Calculations on a surface Ir atom (bonded to H and 9 Ir, and to N of the adsorbate; 0.1 Å above the adsorbate-free surface's top heavy atom) beside the adsorbed product of the step NMe2* → MeN=CH2* + H* (earlier: NMe2 is adsorbed alone) on bare Ir(111) surface (adsorption density 0.98 nm⁻²) with r2SCAN+rVV10 (remark: the product may have lower forms) yield a length of the Ir–H bond of 1.87 Å, a d_min(Ir–Ir) of 2.65 Å, a length of the longest iridium–iridium bond of 2.84 Å and a bond length between surface Ir and adsorbate N of 2.10 Å.